We ran r2SCAN meta-GGA on monoclinic CaAuGa [C2/m] and found that its formation energy is -0.74 eV/atom.
As measured, undoped Cu2SiS3 (phase not stated) has a band gap of 2.56 eV. When a selenium-on-sulfur substitution (Se_S) (next to 3 Cu and 1 Si) in monoclinic Cu2SiS3 [Cm] (1-in-18 replacement) is calculated with DD-r²SCANH, the calculated widest gap near the Fermi level is 2.448 eV and the calculated gap between filled and empty levels is 2.448 eV.